Simulation summary

The reaction OH* + H* → H2O(g) (recombinative desorption) at two neighbouring top atoms (Ga-OH and Ga-H) on otherwise H-terminated GaN(0001) (75% H coverage of the top-layer atoms, lateral cell area 1.05 nm²) was studied in r²SCAN+rVV10, where its d(O–H) at the TS (bond formed) equals 1.20 Å, its TS bond length of the Ga–H bond that is cleaved equals 1.92 Å, its TS bond length of the Ga–O bond that is cleaved equals 1.94 Å and its νi(TS), lower bound equals 840 cm-1. Within r²SCAN+rVV10, the etch step *OH + *OH → *O + H2O(g) (H2O forming from OH and a neighbouring OH; once the site has reacted with 2 HBr) on bare rutile-phase TiO₂(110) slab (1.15 nm² surface cell) (remark: sensitive to the slab's thickness) is found to have an O-H separation at the saddle point (bond formed in the reaction) of 1.26 Å, an O-H separation at the saddle point (bond broken in the reaction) of 1.23 Å, an O-Ti interatomic distance at the saddle point, shorter of two bonds the reaction breaks of 2.10 Å, an O-Ti distance at the transition state, a bond that the reaction breaks, longer of two of 2.63 Å and an ω_imag at the TS, lower bound on its absolute value of 1334 cm-1.